Computed values

formula	space group	case	theory	remark	computed HOMO-LUMO gap [eV]
AlGaInAs3	P1	Hg at the Al position (site 1 of 2), substitution level 1/4	DFT-PBEsol	-	0.000
Al2CS	Cm	neutral Al vacancy (3-fold site), (11-20) biaxial strain ε = -1.6% (indexed on the ordered crystal's axes), 32 atoms per cell	DFT-PBEsol	-	0.000
carbon	R-3m	substitutional O (site 2 of 2), substitution level 1/64	rVV10	-	0.125
Si5C3	P-43m	In substituting for Si (next to 4 Si), 1 in 20	LAK	doubtful: the moment doesn't fit the electron count, so bands are partly filled on this k-mesh	0.000